First-principles data

With optB88-vdW//rev-vdW-DF2, we obtain for Ir(111) with adsorbed H2O2 (remark: the same calculation in rev-vdW-DF2 missed its lab check on binding energies) an adsorption Gibbs free energy ΔG_ads(T, p) at T = 200 °C and p = 10 Pa, harmonic approximation of 0.46 eV, an adsorption Gibbs free energy ΔG_ads(T, p) at T = 300 °C and p = 10 Pa, harmonic approximation of 0.68 eV and an adsorption Gibbs free energy ΔG_ads(T, p) at T = 400 °C and p = 10 Pa, harmonic approximation of 0.91 eV.
With DFT (LDA), we obtain for Pca2₁ ZrO2 ((111) film at +3% biaxial strain) (remark: not checked against measurements) a calculated band gap of 3.85 eV.
Calculations on SF6 over a complete fcc-hollow H adlayer on Ru(0001) (coverage 0.99 per nm², intact) with r2SCAN+rVV10 yield a surface deformation energy of 0.00 eV, an adsorbate distortion energy of 0.00 eV, an interaction energy between the distorted adsorbate and distorted surface of -0.27 eV and a ΔE_c,nl on adsorption (nonlocal dispersion term) of -0.23 eV.
With HSE06//r2SCAN+rVV10, we obtain for the removal of one surface atom as ZnBr2(g) on initially bare wurtzite ZnO(10-10) after substituting 2 Br for each of 3.0 O per nm² (1.34 nm² cell) (remark: not checked against measurements; a rebuilt layer, which a real surface needn't reach; an upper bound) a removal energy of the most easily removed site found, with surface species providing any ligands of 2.11 eV.
Calculations on Al(Me-amd)(CH3)2 adsorbed on Al-terminated θ-CuAl2(001) (Me-amd: N,N'-dimethylacetamidinate) with RPBE//rev-vdW-DF2 (remark: the same calculation in rev-vdW-DF2 missed its lab check; some starts fell apart, so it may be short-lived) yield an adsorption energy E_ads (negative = bound) of 0.00 eV and a ΔE_form (ref. Al(s), CH4(g), NH3(g), H2(g)) of 5.63 eV.
With transition-state theory on optB88-vdW//r2SCAN+rVV10, we obtain for tris(acetylacetonato)ruthenium adsorbed on amorphous Ta2O5 with 4.7×10¹⁴ OH/cm² (1.27 nm² cell, gas at 10 Pa) (remark: not checked against measurements; crowded by its periodic images; one patch of a glass that a learned potential made; the slab has a lower form) a log10 of the equilibrium fractional coverage of the molecular (non-dissociated) precursor state at 250 °C, ignoring its reactions of 0.0.
Calculations on gaseous SnFI2 (name: fluorodiiodotin) with binary-encounter-Bethe (BEB) theory on Hartree-Fock orbitals with an ωB97M-V threshold (remark: not checked against measurements) yield a total electron ionization cross section at 70 eV of 14.0 Å², a total electron ionization cross section at 100 eV of 13.0 Å², a total electron ionization cross section at 200 eV of 9.71 Å², a total electron ionization cross section at 500 eV of 5.48 Å² and a total electron ionization cross section at 1000 eV of 3.27 Å².
Calculations on the gas-phase dissociation Fe(CO)3(SMe2) → Fe(CO)2(SMe2) + CO with B2GP-PLYP-D3(BJ)//ωB97X-D3(BJ) (remark: not checked against measurements; a ground state's spin is unsure; spin-contaminated; an electronic state is unsure) yield a BDE at 0 K of 2.04 eV.
With DFT-r2SCAN, we obtain for Gd–Ge co-doped polar o-phase ZrO2 (Pca2_1) with Gd on 12.5% and Ge on 6.25% of cation sites, compensated by vacancies on 3.12% of O sites (stress-free, one quasi-random Zr26Gd4Ge2O62 cell, single domain, axis 1 the long one and 3 along the polarization as counted from fluorite) (remark: not checked against measurements; the polar phase is strongly distorted) a piezoelectric tensor component e31 of 0.97 C/m², a piezoelectric tensor component e32 of -0.62 C/m², a piezoelectric tensor component e15 of 0.09 C/m² and a piezoelectric tensor component e24 of 0.83 C/m².
With transition-state theory on ωB97M(2)//PBE0-D3(BJ), we obtain for the gas-phase reaction NiCp2 + H2O → NiCp(OH) + CpH (remark: not checked against measurements; the barrier from the reactants' complex may be much higher) a log10 of the effective first-order rate constant in s⁻¹ for 100 Pa of coreactant at 200 °C of -11.9, a log10 of the effective first-order rate constant in s⁻¹ for 100 Pa of coreactant at 300 °C of -9.2 and a log10 of the effective first-order rate constant in s⁻¹ for 100 Pa of coreactant at 400 °C of -7.3.
Calculations on WSi2 [No. 139] (C11b structure, under a constant hydrostatic tension of 2 GPa, in tension along [001], other stresses relaxed, stress and strain counted from the hydrostatic state) with RPBE (remark: past the first instability in r2SCAN) yield a σ_true (tension, ε = 10%) of 28.5 GPa, a σ_true (tension, ε = 12.5%) of 30.8 GPa, a σ_true (tension, ε = 15%) of 31.9 GPa, a σ_true (tension, ε = 17.5%) of 32.3 GPa, a σ_true (tension, ε = 20%) of 31.5 GPa and a σ_true (tension, ε = 22.5%) of 30.4 GPa.
With r2SCAN-D4//ωB97X-D3(BJ), we obtain for the gas-phase reaction e + NiOCl → NiO + Cl⁺ + 2e (remark: not checked against measurements) a thermodynamic energy threshold E_thr at 0 K of 16.80 eV.
With LAK on r2SCAN geometries, we obtain for a Zn atom (bonded to 4 O; 3.44 Å from the defect) at interstitial H (charge +1; as a hydroxyl; nearest metals Zn at 2.5 Å, In at 2.6 Å, In at 2.9 Å, In at 3.1 Å and Ga at 3.2 Å) in non-crystalline In–Ga–Zn oxide with [In]:[Ga]:[Zn] = 4:2:3 (remark: such values missed their lab check; a learned potential made the glass) a zinc-67 quadrupolar coupling C_Q of -15.0 MHz.
Calculations on CO adsorbate on F-modified α-cristobalite SiO2(101) (F: 4.9 nm⁻²) (coverage 0.61 per nm², intact) with r2SCAN+rVV10 (remark: not checked against measurements) yield an adsorption energy (negative if bound) of -0.16 eV.
Calculations on the gas-phase dissociative ionization e⁻ + InH(NMe2) → In(NMe2) + H⁺ + 2 e⁻ with r2SCAN-D4//ωB97X-D3(BJ) (remark: not checked against measurements) yield a thermodynamic energy threshold E_thr at 0 K of 14.79 eV.
Calculations on w-ZnO with 25% Mg on the cation sublattice, ordered as complete columns parallel to c (stress-free, Zn36Mg12O48 cell) with r2SCAN+rVV10 yield an effective coordination number around Zn of 4.0, a mean bond length of zinc atoms of 1.969 Å, an effective coordination number around Mg of 4.0, a mean bond length of magnesium atoms of 1.961 Å, an effective coordination number around O of 4.0 and a mean bond length of oxygen atoms of 1.967 Å.
With HSE06 on r2SCAN geometries, we obtain for SiGe (F-43m) with Al on 6.25% of the Ge sites (1.5×10²¹ cm⁻³) (ordered alloy, periodic array of neutral dopants, at the undoped r2SCAN lattice, no spin-orbit coupling) (remark: not checked against measurements) an impurity potential seen by holes 0.36 eV from E_V at a crystal momentum transfer of 0.80 Å⁻¹ (rms matrix element × V_cell) of 82 eV Å³.
Calculations on Pt(111) with adsorbed NH3 with rev-vdW-DF2 (remark: this method missed its lab check) yield an adsorption energy E_ads (negative = bound) of -1.19 eV.
With HSE06 on r2SCAN geometries, we obtain for a Zn atom (neighbours O at 1.93, 1.93 and 2.08 Å; nearest metal Ga at 2.81 Å; 2.14 Å from the defect) at an O vacancy holding one H (charge 0; as H on metal; the missing O was bonded to 2 Ga and 1 Zn; nearest metals Ga at 1.6 Å, Zn at 2.1 Å, Ga at 2.3 Å, Ga at 3.1 Å and Zn at 3.1 Å) in non-crystalline In–Ga–Zn oxide with [In]:[Ga]:[Zn] = 1:2:1 (remark: not checked against measurements; a learned potential made the glass; the isotropic part lacks core polarization; this form is never the stable one in HSE06) an A_iso(⁶⁷Zn) of 226 MHz, a ⁶⁷Zn hyperfine tensor eigenvalue closest to zero of 214 MHz, a principal ⁶⁷Zn hyperfine coupling constant of intermediate magnitude of 217 MHz and a principal ⁶⁷Zn hyperfine coupling constant of largest magnitude of 245 MHz.
With r2SCAN+rVV10, we obtain for HfO2 in the centrosymmetric, antipolar orthorhombic Pbca structure (clamped to the polar phase's (011) plane at -2% biaxial strain, in its own lowest orientation) (remark: not checked against measurements) a minimum pseudocubic lattice parameter of 4.995 Å, a length of the middle pseudocubic axis of 5.037 Å and a maximum pseudocubic lattice parameter of 5.126 Å.
Calculations on the band of the N-H stretch of hydrogen-bonded NH bonded to two Si (mixed with the N-H stretch of weakly hydrogen-bonded NH bonded to two Si; one mode per cell) at the reacting site after the step Mo(CO)6 → Mo(CO)5* + CO on β-Si3N4(0001) (NH2: 6.0 nm⁻², NH: 6.0 nm⁻²) (1.5 nm² cell) with DFT-PBEsol (remark: such values missed their lab check in r2SCAN+rVV10; the product may have lower forms) yield a harmonic frequency of 3249 1/cm.
Calculations on an O atom (bonded to 2 In and 1 Ga; to 2 In and 2 Ga without the defect; 1.59 Å from the defect) at interstitial H (charge +1; as a hydroxyl; nearest metals Ga at 2.4 Å, Ga at 2.5 Å, In at 2.6 Å, In at 2.9 Å and In at 3.1 Å) in amorphous indium-gallium oxide (1:2 In:Ga) with HSE06 on r2SCAN geometries (remark: such values missed their lab check; a learned potential made the glass; the sign means little, as η is near 1) yield a C_Q (e²qQ/h) of ¹⁷O of -3.68 MHz.
Calculations on a 3-layer stack of WSi2N4 in AbBcBbA CaAbAaC AcCbCcA stacking (sites lettered from the bottom, anions in capitals) with DFT (LDA) (remark: not checked against measurements; the LDA lacks long-range dispersion) yield an E_b per interface of 11.23 meV/Å².
Calculations on tungsten substituted for niobium at the 180° domain wall on the (11-20) plane of LiNbO3 (space group R3c) (the Y wall, charge +1, defect at (0.5, 0.5, 0.5) of the non-polar parent's rhombohedral cell, one defect per 82 Å² of wall) with HSE06 on r2SCAN+rVV10 geometries (remark: not checked against measurements) yield a domain-wall propagation barrier in the absence of the defect, at equal wall area of 0.219 eV.